DFT results

Mo3Si on Si(001), with segregated As / r2SCAN with HSE06 band edges (remark: this method failed its lab check) / electron Schottky barrier: 0.51 eV / hole Schottky barrier: 0.61 eV
interface of BaSnO$_{3}$ with La$_{0.5}$Bi$_{0.5}$ScO$_{3}$ grown on BaSnO$_{3}$(001) / a dielectric-dependent hybrid + SOC (remark: this method failed a lab check: barrier for electrons) / conduction band offset ΔE$_{c}$ (positive if lower in BaSnO$_{3}$): 2.246 eV
P-4m2 Ga2AsP(112) [zincblende (110)] on P-4m2 AlGaAs2(112) [zincblende (110)], fit 3 / HSE06 hybrid DFT (remark: not checked against measurements) / valence band offset ΔE$_{v}$ (positive if lower in AlGaAs$_{2}$): 0.04 eV / conduction band offset ΔE$_{c}$ (positive if lower in AlGaAs$_{2}$): 0.04 eV
C2/c MgGeO3(110) on P21/c PrCuS2(011) / r2SCAN+rVV10 with HSE06 band edges (remark: 4f levels left out) / valence band offset ΔE$_{v}$ (positive if lower in PrCuS$_{2}$): -3.19 eV / conduction band offset ΔE$_{c}$ (positive if lower in PrCuS$_{2}$): -0.66 eV
Y$_{2}$Si$_{2}$O$_{7}$(110)/ZnTe(110) / r2SCAN+rVV10 with HSE06 band edges / valence band offset ΔE$_{v}$ (positive if lower in ZnTe): -2.93 eV / conduction band offset ΔE$_{c}$ (positive if lower in ZnTe): 1.66 eV
cubic La$_{2}$O$_{3}$(110)/BaSnO$_{3}$(110) junction / r2SCAN+rVV10 / interfacial work of separation: 1.08 J/m^2 / shortest film–substrate distance: 2.40 Å / interface dipole potential: -1.04 eV
monolayer antimonene on CoSi2(110) / r2SCAN+rVV10 (remark: the sheet didn't stay whole) / unrelaxed interfacial cleavage energy: 1.414 J/m^2 / sheet-to-surface distance: 2.373 Å / WF of the contact: 5.006 eV / vacuum level with the sheet relative to that without it: -0.557 eV
crystalline Mo$_{3}$Pt on a-HfO$_{2}$, with 7 interfacial O atoms per nm² / r2SCAN with HSE06 band edges (remark: a learned potential made the glass; doubtful) / hole Schottky barrier: 3.048 eV
Pna21 ZnGeN2(100) on R-3m B6As(01-12) / r2SCAN+rVV10 / interfacial work of separation: 3.69 J/m^2 / shortest film–substrate distance: 1.55 Å / interface dipole potential: -0.28 eV
MgGeAs$_{2}$(100)/Ge(100), coincidence cell 2 / r2SCAN+rVV10 with HSE06 band edges (remark: this method missed its lab check) / valence band offset ΔE$_{v}$ (positive if lower in Ge): -0.45 eV / conduction band offset ΔE$_{c}$ (positive if lower in Ge): 0.39 eV
film of a-Al$_{0.6}$Sc$_{0.4}$O$_{1.5}$ on GaSb / dielectric-dependent PBE0 (remark: a learned potential made the glass; this method failed its lab check) / calculated E$_{g}$,ins: 6.515 eV
ZrPd3 on 6H-SiC(0001) / r2SCAN with HSE06 band edges (remark: this method failed its lab check) / electron Schottky barrier: 1.12 eV / hole Schottky barrier: 1.79 eV